{"compound": "tetragonal ZrNbV₂Ge₂", "space_group": "P4mm", "method": "HSE06", "lowest Γ-point phonon frequency excluding acoustic modes (imaginary reported as negative) [cm^-1]": 107.4}
{"compound": "tetragonal MoAs", "space_group": "P4/nmm", "system": "in the unit cell of MoSi", "method": "PET-OMAD-S (machine-learned potential)", "lowest Γ-point phonon frequency excluding acoustic modes (imaginary reported as negative) [cm^-1]": 159.8}
{"compound": "monoclinic YInGe₂O₇", "space_group": "C2", "system": "(001) biaxial strain, ε = +1%", "method": "r2SCAN", "lowest Γ-point phonon frequency excluding acoustic modes (imaginary reported as negative) [cm^-1]": 95.76, "⟨ε∞⟩": 3.447, "zero-frequency electronic refractive index (directional average)": 1.857}
{"compound": "Pb4Ge3Sn", "space_group": "P3m1", "method": "LDA", "lowest Γ-point phonon frequency excluding acoustic modes (imaginary reported as negative) [cm^-1]": 18.67}
{"compound": "CaPb2F6", "space_group": "Immm", "system": "on the lattice of SrPb2F6", "method": "r2SCAN", "lowest Γ-point phonon frequency excluding acoustic modes (imaginary reported as negative) [cm^-1]": 42.22, "⟨ε∞⟩": 2.820, "zero-frequency electronic refractive index (directional average)": 1.679}
{"compound": "LuMo5", "space_group": "P4/mmm", "system": "+1% uniaxial strain along [100]", "method": "PBEsol", "lowest Γ-point phonon frequency excluding acoustic modes (imaginary reported as negative) [cm^-1]": 70.31}
{"compound": "monoclinic ordered Sn₀.₁₂₅Si₀.₃₇₅Ge₀.₅", "space_group": "Pm", "method": "GFN1-xTB (tight binding)", "lowest Γ-point phonon frequency excluding acoustic modes (imaginary reported as negative) [cm^-1]": 48.99}
{"compound": "tetragonal AgMn₂InTe₄", "space_group": "I-42m", "system": "(001) biaxial strain, ε = +0.75%", "method": "r2SCAN", "lowest Γ-point phonon frequency excluding acoustic modes (imaginary reported as negative) [cm^-1]": 38.34}
{"compound": "monoclinic ScBN₂", "space_group": "P2/m", "method": "PET-OMat-S (machine-learned potential)", "lowest Γ-point phonon frequency excluding acoustic modes (imaginary reported as negative) [cm^-1]": -473.3}
{"compound": "orthorhombic Rb₃AgI₄", "space_group": "Cmmm", "system": "in the unit cell of Rb₃InI₄", "method": "PBEsol", "lowest Γ-point phonon frequency excluding acoustic modes (imaginary reported as negative) [cm^-1]": -41.70, "⟨ε∞⟩": 3.251, "zero-frequency electronic refractive index (directional average)": 1.803}
{"compound": "CdI2-type SnSe₂", "method": "LDA", "lowest Γ-point phonon frequency excluding acoustic modes (imaginary reported as negative) [cm^-1]": 127.4}
{"compound": "C49 TiSi₂", "system": "biaxially strained by +2% in the (100) plane, cell otherwise fixed", "method": "r2SCAN", "lowest Γ-point phonon frequency excluding acoustic modes (imaginary reported as negative) [cm^-1]": 191.0}